Computed values

La-doped tetragonal (P42/nmc) HfO2 with La on 6.25% of cation sites and compensating vacancies on 1.56% of O sites, 0% biaxial strain relative to the polar phase's (001) plane, lowest-energy orientation for this phase, one Hf30La2O63 SQS cell
functional: r2SCAN+rVV10
remark: this method missed its lab check; the tetragonal cell is distorted, and is tetragonal only on average
average clamped static dielectric constant: 28.0
through-thickness static dielectric constant κ at constant strain, for a film with its fourfold axis along the normal: 24.0
minimum principal value of the static relative permittivity tensor at fixed strain: 23.2
intermediate principal static dielectric constant (strain-clamped): 24.1
largest principal static dielectric constant at fixed strain: 36.7

B1 MgO in which 2 Mg atoms are replaced by Ti and 4 more by Li, in 16 formula units, lowest-energy configuration located, stress-free, space-group symmetry C2/m, apc ≤ bpc ≤ cpc, clamped single domain at 0 K
functional: PBEsol
remark: the same calculation in r2SCAN+rVV10 missed its lab check; r2SCAN+rVV10 misses the rise in permittivity seen in real (Be,Mg)O films
average static permittivity ⟨εs⟩: 15.7
static εr (E ∥ a): 15.3
static relative permittivity along the b axis: 15.3
static permittivity parallel to the c axis: 16.5

Eu-doped tetragonal (P42/nmc) Hf0.5Zr0.5O2 with Eu on 12.5% of cation sites and compensating vacancies on 3.12% of O sites, fully relaxed, single Hf14Zr14Eu4O62 SQS
functional: r2SCAN+rVV10
remark: this method missed its lab check; the tetragonal cell is distorted, and is tetragonal only on average; nearer to cubic than to tetragonal
average clamped static dielectric constant: 30.3
minimum principal value of the static relative permittivity tensor at fixed strain: 25.4
intermediate principal static dielectric constant (strain-clamped): 30.5
largest principal static dielectric constant at fixed strain: 35.0

polar o-phase HfO2 (Pca2_1) doped with Ca on 3.12% of cation sites, with 1.56% of the O sites vacant for charge compensation and a further 3.12% vacant uncompensated, fully relaxed, single Hf31CaO61 SQS
functional: r2SCAN
remark: not checked against measurements
average clamped static dielectric constant: 21.8
ε∞ (mean): 4.99
static dielectric tensor component ε11 at fixed strain, with 1 along the long axis a: 19.4
clamped static relative permittivity along b: 23.1
static dielectric constant along the polar c axis at fixed strain: 22.8

La,Sc-codoped polar orthorhombic (Pca2_1) ZrO2 with La on 3.12% and Sc on 3.12% of the cation sites and compensating vacancies on 1.56% of the O sites, fully relaxed, single Zr30LaScO63 SQS
functional: r2SCAN
average clamped static dielectric constant: 26.4
static dielectric tensor component ε11 at fixed strain, with 1 along the long axis a: 22.5
clamped static relative permittivity along b: 27.5
static dielectric constant along the polar c axis at fixed strain: 29.1

(Y,Si):ZrO2, tetragonal P42/nmc, 12.5% Y plus 6.25% Si cation-site substitution with compensating vacancies on 3.12% of O sites, fully relaxed, single Zr26Y4Si2O62 SQS
functional: r2SCAN
remark: the same calculation in r2SCAN+rVV10 missed its lab check; the tetragonal cell is distorted, and is tetragonal only on average; the atoms moved further after the cell was relaxed, which leaves some stress
average clamped static dielectric constant: 29.5
minimum principal value of the static relative permittivity tensor at fixed strain: 26.4
intermediate principal static dielectric constant (strain-clamped): 28.7
largest principal static dielectric constant at fixed strain: 33.5

tetragonal (P42/nmc) Hf0.5Zr0.5O2 with Al on 3.12% of the cation sites, Gd on 3.12% of the cation sites and compensating vacancies on 1.56% of the O sites, stress-free, one quasi-random Hf15Zr15AlGdO63 cell
functional: LDA
remark: the same calculation in r2SCAN+rVV10 missed its lab check; functionals disagree widely
average clamped static dielectric constant: 41.5
minimum principal value of the static relative permittivity tensor at fixed strain: 20.8
intermediate principal static dielectric constant (strain-clamped): 49.3
largest principal static dielectric constant at fixed strain: 54.5

anatase-type TiO2–HfO2 superlattice with (001) stacking, 5 and 1 cation planes in turn, stress-free, space group C2, the ideal anatase cell's axes a ≤ b, single domain at 0 K and fixed strain
functional: PBEsol
remark: the same calculation in r2SCAN+rVV10 missed its lab check; functionals disagree on whether it's polar; the cell is polar, so this may be a frozen ferroelectric's response; its symmetry isn't settled
average static permittivity ⟨εs⟩: 62.6
out-of-plane static dielectric constant: 25.2
static εr (E ∥ a): 81.2
static relative permittivity along the b axis: 81.2
static permittivity parallel to the c axis: 25.2

Ho-doped monoclinic HfO2 (P21/c) with Ho on 6.25% of cation sites and charge-compensating vacancies on 1.56% of O sites, fully relaxed, single Hf30Ho2O63 SQS
functional: PBEsol
average clamped static dielectric constant: 17.9
minimum principal value of the static relative permittivity tensor at fixed strain: 15.1
intermediate principal static dielectric constant (strain-clamped): 18.4
largest principal static dielectric constant at fixed strain: 20.2

tetragonal (P42/nmc) HfO2 with Al on 6.25% of the cation sites, Gd on 6.25% of the cation sites and compensating vacancies on 3.12% of the O sites, stress-free, one quasi-random Hf28Al2Gd2O62 cell
functional: r2SCAN+rVV10
remark: this method missed its lab check; the tetragonal cell is distorted, and is tetragonal only on average
average clamped static dielectric constant: 25.8
minimum principal value of the static relative permittivity tensor at fixed strain: 22.4
intermediate principal static dielectric constant (strain-clamped): 23.8
largest principal static dielectric constant at fixed strain: 31.1

Sr+Ta co-substituted HfO2 with the tetragonal P42/nmc structure (cation-site fractions: 6.25% Sr, 12.5% Ta), fully relaxed, single Hf26Ta4Sr2O64 SQS
functional: r2SCAN+rVV10
remark: this method missed its lab check; the tetragonal cell is distorted, and is tetragonal only on average
average clamped static dielectric constant: 27.3
minimum principal value of the static relative permittivity tensor at fixed strain: 24.5
intermediate principal static dielectric constant (strain-clamped): 27.2
largest principal static dielectric constant at fixed strain: 30.2

t-phase HfO2 (P42/nmc) doped with 6.25% Al (cation-site basis) and 3.12% H (anion-site basis), fully relaxed, single Hf30Al2O62H2 SQS
functional: r2SCAN+rVV10
remark: this method missed its lab check; the tetragonal cell is distorted, and is tetragonal only on average; the cell is held, and may deform if free; functionals disagree widely
average clamped static dielectric constant: 86.0
minimum principal value of the static relative permittivity tensor at fixed strain: 17.4
intermediate principal static dielectric constant (strain-clamped): 67.6
largest principal static dielectric constant at fixed strain: 173.1

tetragonal P42/nmc Hf0.5Zr0.5O2 with Sn substituting 6.25% of the cations, +2% biaxial strain relative to the polar phase's (111) plane, lowest-energy orientation for this phase, one Hf15Zr15Sn2O64 SQS cell
functional: r2SCAN+rVV10
remark: this method missed its lab check; the tetragonal cell is distorted, and is tetragonal only on average
average clamped static dielectric constant: 39.7
clamped static out-of-plane κ for a fourfold axis about 55° to the film normal: 27.4
minimum principal value of the static relative permittivity tensor at fixed strain: 17.6
intermediate principal static dielectric constant (strain-clamped): 33.2
largest principal static dielectric constant at fixed strain: 68.4

O-deficient, N-doped tetragonal HfO2 (P42/nmc) with 3.12% N on anion sites and 1.56% compensating vacancies on O sites, lattice-matched to the (001) plane of the polar phase at -2% biaxial strain, in its own lowest-energy orientation, Hf32O61N2 supercell
functional: PBEsol
remark: the same calculation in r2SCAN+rVV10 missed its lab check; the tetragonal cell is distorted, and is tetragonal only on average
average clamped static dielectric constant: 34.7
through-thickness static dielectric constant κ at constant strain, for a film with its fourfold axis along the normal: 20.5
minimum principal value of the static relative permittivity tensor at fixed strain: 20.5
intermediate principal static dielectric constant (strain-clamped): 34.9
largest principal static dielectric constant at fixed strain: 48.7

Y-doped tetragonal (P42/nmc) HfO2 with Y on 12.5% of cation sites and compensating vacancies on 3.12% of O sites, -2% biaxial strain relative to the polar phase's (111) plane, lowest-energy orientation for this phase, one Hf28Y4O62 SQS cell
functional: r2SCAN+rVV10
remark: this method missed its lab check; the tetragonal cell is distorted, and is tetragonal only on average
average clamped static dielectric constant: 40.3
clamped static out-of-plane κ for a fourfold axis about 55° to the film normal: 63.0
minimum principal value of the static relative permittivity tensor at fixed strain: 24.3
intermediate principal static dielectric constant (strain-clamped): 28.7
largest principal static dielectric constant at fixed strain: 68.0

perovskite-type BaTiO3/CaTiO3 superlattice with (111) interfaces, 3 and 1 cation planes in alternation, σ = 0 cell, space group P1, pc a ≤ b ≤ c, monodomain, clamped, 0 K
functional: PBEsol
remark: the same calculation in r2SCAN+rVV10 missed its lab check; the cell is polar, so this may be a frozen ferroelectric's response
average static permittivity ⟨εs⟩: 145
out-of-plane static dielectric constant: 136
static εr (E ∥ a): 263
static relative permittivity along the b axis: 144
static permittivity parallel to the c axis: 26.5

Ga/V co-substituted ZrO2 (monoclinic, P21/c) with cation fractions of 3.12% and 3.12%, respectively, fully relaxed, single Zr30GaVO64 SQS
functional: PBEsol
average clamped static dielectric constant: 21.8
minimum principal value of the static relative permittivity tensor at fixed strain: 17.8
intermediate principal static dielectric constant (strain-clamped): 22.7
largest principal static dielectric constant at fixed strain: 24.9

Pca2₁ ZrO2 with Zn on 6.25% and Mo on 6.25% of the cation sites, fully relaxed, single Zr28Zn2Mo2O64 SQS
functional: r2SCAN+rVV10
average clamped static dielectric constant: 27.8
static dielectric tensor component ε11 at fixed strain, with 1 along the long axis a: 22.5
clamped static relative permittivity along b: 29.6
static dielectric constant along the polar c axis at fixed strain: 31.4

ZrO2 (polar orthorhombic Pca2₁) doped with Ho on 6.25% of the cation sublattice and charge-balanced by vacancies on 1.56% of O sites, fully relaxed, single Zr30Ho2O63 SQS
functional: r2SCAN+rVV10
average clamped static dielectric constant: 25.3
static dielectric tensor component ε11 at fixed strain, with 1 along the long axis a: 21.2
clamped static relative permittivity along b: 26.4
static dielectric constant along the polar c axis at fixed strain: 28.2

Hf0.5Zr0.5O2 (polar orthorhombic Pca2₁) doped with Tm on 12.5% of the cation sublattice and charge-balanced by vacancies on 3.12% of O sites, fully relaxed, single Hf14Zr14Tm4O62 SQS
functional: r2SCAN+rVV10
average clamped static dielectric constant: 24.1
static dielectric tensor component ε11 at fixed strain, with 1 along the long axis a: 20.2
clamped static relative permittivity along b: 23.9
static dielectric constant along the polar c axis at fixed strain: 28.1

rock-salt MgO with 1 Al for Mg and 1 Li for Mg in 16 formula units, lowest arrangement found, stress-free, space group I4/mmm, pseudocubic axes a ≤ b ≤ c, single domain at 0 K and fixed strain
functional: r2SCAN+rVV10 with PBEsol's Born charges and ε∞
remark: this method missed its lab check; r2SCAN+rVV10 misses the rise in permittivity seen in real (Be,Mg)O films
average static permittivity ⟨εs⟩: 10.1
static εr (E ∥ a): 10.1
static relative permittivity along the b axis: 10.1
static permittivity parallel to the c axis: 10.0

tetragonal (P42/nmc) HfO2 with La on 3.12% of the cation sites and V on 3.12% of the cation sites, stress-free, one quasi-random Hf30LaVO64 cell
functional: PBEsol
remark: the same calculation in r2SCAN+rVV10 missed its lab check; the tetragonal cell is distorted, and is tetragonal only on average; linear only in small fields
average clamped static dielectric constant: 36.0
minimum principal value of the static relative permittivity tensor at fixed strain: 20.5
intermediate principal static dielectric constant (strain-clamped): 35.6
largest principal static dielectric constant at fixed strain: 51.8

Pca2₁ HfO2 with Sc on 12.5% and W on 6.25% of the cation sites, fully relaxed, single Hf26Sc4W2O64 SQS
functional: LDA
average clamped static dielectric constant: 22.6
static dielectric tensor component ε11 at fixed strain, with 1 along the long axis a: 19.9
clamped static relative permittivity along b: 25.2
static dielectric constant along the polar c axis at fixed strain: 22.8

anatase-type TiO2–GeO2 superlattice with (100) stacking, 3 and 1 cation planes in turn, stress-free, space group Pmma, the ideal anatase cell's axes, single domain at 0 K and fixed strain
functional: r2SCAN+rVV10 with PBEsol's Born charges and ε∞
remark: this method missed its lab check
average static permittivity ⟨εs⟩: 30.7
out-of-plane static dielectric constant: 31.9
static εr (E ∥ a): 31.9
static relative permittivity along the b axis: 39.6
static permittivity parallel to the c axis: 20.8